Simulation summary

We ran HSE06 on a Ga-on-N antisite defect (Ga_N) in wurtzite gallium nitride in #186 (charge +3, spin 1/2, about Cs symmetry, nucleus: N with 4 Ga at 1.93 to 1.96 Å, 2.91 Å from the atom with the most spin, mean of 2 alike) (remark: this charge is never the stable one) and found that its p-projected spin magnetization within the atom's PAW sphere is 0.065 electrons.
We ran HSE06 on a substitutional Fe impurity at the In site (Fe_In) in c-indium(III) oxide (charge +1, spin 2, on the In site with 6 O at a mean 2.19 Å, about C2 symmetry, nucleus: O with 1 Fe at 2.03 Å and 3 In at 2.17 to 2.24 Å, 2.03 Å from the atom with the most spin, mean of 2 alike) and found that its p-projected spin magnetization within the atom's PAW sphere is -0.020 electrons.
We ran HSE06 on a substitutional F impurity at the O site (F_O) in θ-aluminum oxide (charge 0, spin 1/2, on the O site with 3 Al at a mean 1.79 Å, about Cs symmetry, nucleus: O with 3 Al at 1.75 to 1.87 Å, 1.75 Å from the atom with the most spin, mean of 2 alike) (remark: this charge is never the stable one) and found that its p-projected spin magnetization within the atom's PAW sphere is 0.027 electrons.
We ran HSE06 on Ag on Zn's site in wurtzite ZnO in P63mc (charge 0, spin 1/2, about C3v symmetry, nucleus: O with 3 Zn at 1.93 to 1.95 Å and 1 Ag at 2.21 Å, 2.21 Å from the atom with the most spin, mean of 3 alike) and found that its p-projected spin magnetization within the atom's PAW sphere is 0.053 electrons.
When an As–F defect pair (As_Si–F_O) in low quartz (silica) (charge +1, spin 1/2, about C1 symmetry, nucleus: O with 1 Si at 1.66 Å and 1 As at 1.72 Å, 1.72 Å from the atom with the most spin) is calculated with HSE06 (remark: this charge is never the stable one), the p-projected spin magnetization within the atom's PAW sphere is 0.121 electrons.
When a substitutional N impurity at the O site (N_O) in IGZO in #10 (Ga and Zn ordered in rows, charge +1, spin 1, on the O site with 2 Ga and 2 Zn at a mean 1.99 Å, about Cs symmetry, nucleus: N with 1 Ga at 1.95 Å and 2 Zn at 2.04 to 2.05 Å, part of the defect and with the most spin) is calculated with HSE06 (remark: this charge is never the stable one), the p-projected spin magnetization within the atom's PAW sphere is 1.011 electrons.
When a substitutional Sb impurity at the Si site (Sb_Si) in sinoite (disilicon dinitride oxide) (charge 0, spin 1/2, about C1 symmetry, nucleus: O with 1 Si at 1.64 Å and 1 Sb at 1.98 Å, 1.98 Å from the atom with the most spin) is calculated with HSE06, the p-projected spin magnetization within the atom's PAW sphere is 0.183 electrons.
We ran HSE06 on the Ta interstitial (Ta_i) in monoclinic hafnia in #14 (charge +2, spin 1/2, about C1 symmetry, nucleus: O with 4 Hf at 2.15 to 2.46 Å, 1 Ta at 2.39 Å and 1 O at 2.41 Å, 2.39 Å from the atom with the most spin) and found that its p-projected spin magnetization within the atom's PAW sphere is 0.001 electrons.
We ran HSE06 on a substitutional La impurity at the Zr site (La_Zr) in HZO in #7 (polar orthorhombic phase, Hf and Zr in alternate (001) planes, charge +2, spin 3/2, about C1 symmetry, nucleus: O with 2 Hf at 2.08 to 2.09 Å, 1 O at 2.29 Å and 1 La at 2.43 Å, 4.4 Å from the atom with the most spin) (remark: a lower, rearranged state exists; the ground state is unsure; the defect's images may have set the spin's place) and found that its p-projected spin magnetization within the atom's PAW sphere is 0.318 electrons.
We ran HSE06 on B on Si's site next to C on Si's site in β-Si3N4 in P63/m (charge +1, spin 1, about Cs symmetry, nucleus: N with 1 B at 1.57 Å and 2 Si at 1.73 Å, 2.45 Å from the atom with the most spin, mean of 2 alike) and found that its p-projected spin magnetization within the atom's PAW sphere is 0.068 electrons.